Calculated properties

bare Mo(110) versus AlN(0001), with NH2 on three in four of the top Al atoms and NH3 on the rest, initial uptake of MoCl5 after the inhibitor aniline (100 Pa; a layer with a one-molecule gap in each cell wherever it stays), precursor at 10 Pa by transition-state theory on r²SCAN+rVV10 (no better than guessing on published processes) (remark: this method missed its lab check on sticking probabilities; first steps on ideal surfaces, not a film's selectivity; this approach missed its lab check on selectivity; uptake on AlN may be too low; uptake on Mo(110) may be too high) → log10(R_Mo(110)/R_AlN) for uptake at 250 °C 3.2, log10(R_Mo(110)/R_AlN) for uptake at 400 °C 3.6, log10(R_Mo(110)/R_AlN) for uptake at 550 °C 3.8